Simulation summary

NaCO3 (P2_1/c) by r2SCAN (remark: the magnetic order is undecided) → net magnetic moment μ 0.20 μB per atom
InPt2K2 (C2/m) by r2SCAN → net magnetic moment μ 0.00 μB per atom
AlMoO9P2 (I4cm) by r²SCAN+U → net magnetic moment μ 0.00 μB per atom
Li10Pb2O7 (C2/m) by r2SCAN → net magnetic moment μ 0.00 μB per atom
Si2C8PO4(PO4) (P3) by r²SCAN+rVV10 → net magnetic moment μ 0.00 μB per atom
LuS2 (P2_1/c) by PBE → net magnetic moment μ 0.00 μB per atom
barium tritelluride (P-42_1m) by r2SCAN → net magnetic moment μ 0.00 μB per atom
CoPbF6 (C2/m) by r²SCAN+U → net magnetic moment μ 0.00 μB per atom
WFeB (P-62m) by PBE → net magnetic moment μ 0.00 μB per atom
Al4NiEu (Pmma) by r2SCAN → net magnetic moment μ 1.19 μB per atom
B3Se2S3I (P21/m) by r²SCAN+rVV10 → net magnetic moment μ 0.00 μB per atom
Mn2SbI (P-6m2) by r²SCAN+rVV10 → net magnetic moment μ 0.00 μB per atom